Calculated properties

Task: estimate the r2SCAN+D3(BJ)-ATM result for a neutral La vacancy in FeB-type LaSi (Pnma) (32-atom cell) (remark: doubtful: the average over energy may be far from the value at the Fermi level itself, and can even change the other way).
Answer: density of states N(E) averaged over approximately EF ± 0.4 eV 0.744 states/eV per atom